Simulation summary

Li4VO4 in I-4 | GGA-PBE (remark: doubtful: it includes the strain energy of another functional's geometry) | formation enthalpy -2.10 eV atom⁻¹
BiOF in #166 | SevenNet-l3i5+D3(BJ) (machine-learned potential) | formation enthalpy -1.91 eV atom⁻¹